First-principles data

## CaRu2SiAs (I4mm)
PBEsol with the coupling to phonons results
Sommerfeld coefficient γ: 9.56 mJ/(mol K²)